Computed values

Hf3TiN4 (space group R-3m) was studied in r²SCAN, where its bulk modulus equals 277 GPa. Na4Li8Sn3Sb (space group #186) was studied in r²SCAN, where its bulk modulus equals 25 GPa. GeWO4 (space group Cmmm) was studied in r²SCAN+U, where its bulk modulus equals 262 GPa. Within r²SCAN+rVV10, AgCdGaTe3 (space group #8) is found to have a bulk modulus of 46 GPa.